Calculated properties

With DFT (PBEsol), we obtain for LiLu2FeO6 (R-3, No. 148) (↑↑↓) a largest local spin magnetic moment μ_spin of 2.289 μ_B and an energy relative to the FM-initialized state of -14.97 meV per Fe atom.